DFT results

[GGA-PBEsol] tetragonal ordered Ga0.8Al0.2As (I-4, tetragonal): E_form = -0.33 eV atom⁻¹
[DFT-LDA] monoclinic Cu-Al compound Cu3Al2 (C2/m, monoclinic) (remark: doubtful: it includes the strain energy of another functional's geometry): E_form = -0.19 eV atom⁻¹; vs measured: Cu3Al2 (phase not stated): formation enthalpy -0.227 eV/atom (298 K)
[GGA-PBEsol] cubic cesium potassium selenide (CsKSe) (F-43m, cubic): E_form = -1.06 eV atom⁻¹
[GGA-PBEsol] tetragonal yttrium scandium indium nitride (YSc2InN4) (I4/mmm, tetragonal): E_form = -1.40 eV atom⁻¹
[PET-MAD-S 1.6 (machine-learned potential)] Al8P4SbAs3 (R3m): E_form = -0.59 eV atom⁻¹
[DFT-LDA] monoclinic PtTiSTe3 (Pm, monoclinic), isolated sheet, number of layers: 1 (remark: doubtful: it includes the strain energy of another functional's geometry): E_form = -0.60 eV atom⁻¹
[PET-OMAD-S (machine-learned potential)] monoclinic SnGeSeTe (Pm, monoclinic), isolated sheet, number of layers: 1 (remark: doubtful: it includes the strain energy of another functional's geometry): E_form = -0.17 eV atom⁻¹
[PET-OMat-S+D3(BJ) (machine-learned potential)] spinel ZnY2S4: E_form = -1.80 eV atom⁻¹
[GGA-PBEsol] orthorhombic Al2Ga3AsSb4 (Imm2, orthorhombic): E_form = -0.14 eV atom⁻¹
[GGA-PBEsol] tetragonal niobium vanadium oxide (NbVO4) (I4_1md, tetragonal): E_form = -2.57 eV atom⁻¹
[r²SCAN] PtSnSeS3, isolated sheet: E_form = -0.47 eV atom⁻¹
[GGA-PBE] AlInO3 (R3c): E_form = -2.18 eV atom⁻¹
[DFT-LDA] orthorhombic Co-Ir-Ga compound CoIrGa6 (Pmn2_1, orthorhombic) (remark: doubtful: it includes the strain energy of another functional's geometry): E_form = -0.34 eV atom⁻¹
[GGA-PBE] tetragonal silicon ditelluride (SiTe2) (I-42d, tetragonal): E_form = -0.05 eV atom⁻¹
[GGA-PBE] Ti2Ni2GeSi (Pmn21) (remark: doubtful: it includes the strain energy of another functional's geometry): E_form = -0.72 eV atom⁻¹
[PW91] tetragonal magnesium cadmium arsenide (Mg2CdAs2) (P-4m2, tetragonal) (remark: doubtful: it includes the strain energy of another functional's geometry): E_form = -0.39 eV atom⁻¹
[MACE-MPA-0 (machine-learned potential)] orthorhombic Fe-W-Co-Ni compound FeWCoNi (Cmme, orthorhombic): E_form = -0.02 eV atom⁻¹
[r2SCAN+rVV10] orthorhombic titanium(III) oxychloride (TiOCl) (Pmmn, orthorhombic), isolated sheet, number of layers: 1 (remark: doubtful: it includes the strain energy of another functional's geometry): E_form = -2.62 eV atom⁻¹
[PBEsol+D3] Al2NP (P-4m2) (remark: doubtful: it includes the strain energy of another functional's geometry): E_form = -0.89 eV atom⁻¹
[GGA-PBE] CrB-type vanadium monoboride: E_form = -0.84 eV atom⁻¹; vs measured: formation enthalpy -138.49 kJ/mol, or -0.71768 eV/atom (298 K)
[SevenNet-0 (machine-learned potential)] MgZn4O5 (Cm): E_form = -1.70 eV atom⁻¹
[PET-MAD-S 1.6 (machine-learned potential)] trigonal ordered HgS0.5Se0.5 (P3m1, trigonal): E_form = -0.23 eV atom⁻¹
[DFT-LDA] GeSb2SeTe3 (R3m), sheet, 1 layer (remark: doubtful: it includes the strain energy of another functional's geometry): E_form = -0.06 eV atom⁻¹
[RPBE] rock salt hafnium carbide (Fm-3m, cubic) (remark: doubtful: it includes the strain energy of another functional's geometry): E_form = -1.01 eV atom⁻¹; vs measured: formation enthalpy -208 kJ/mol (NaCl-type)
[PET-OMAD-S (machine-learned potential)] monoclinic ordered SnS0.5Se1.5 (P2/m, monoclinic) (remark: doubtful: it includes the strain energy of another functional's geometry): E_form = -0.36 eV atom⁻¹
[vdW-DF] monoclinic MoSeTe (Cm, monoclinic), isolated sheet, number of layers: 1 (remark: doubtful: it includes the strain energy of another functional's geometry): E_form = -0.22 eV atom⁻¹
[GGA-PBEsol] monoclinic ZnMg3Si4O12 (C2, monoclinic): E_form = -2.76 eV atom⁻¹
[GGA-PBE] cubic ordered Ba0.25Sr0.75 (Fm-3m, cubic): E_form = 0.01 eV atom⁻¹
[PBE+D3(BJ)] thortveitite-type Mg2As2O7 (C2/m) (remark: doubtful: it includes the strain energy of another functional's geometry): E_form = -1.74 eV atom⁻¹
[GGA-PBEsol] monoclinic palladium platinum arsenide (PdPtAs4) (P2_1/c, monoclinic): E_form = -0.44 eV atom⁻¹
[LAK] monoclinic hafnium zirconium tin oxide (Hf2ZrSnO8) (Pm, monoclinic) (remark: doubtful: it includes the strain energy of another functional's geometry): E_form = -3.36 eV atom⁻¹
[GGA-PBE] zinc blende aluminum phosphide: E_form = -0.63 eV atom⁻¹; vs measured: formation enthalpy -39.3 kcal/mol (298 K)